DFT results

Within r²SCAN, for the best-conducting or the mean polarisation, Sc₆SeS₄ (No. 12) (remark: above a zero of ε1 at 0.65 eV that is too damped to count) is found to have a first plasmon energy Ep (best-conducting or mean polarisation) of 18.85 eV.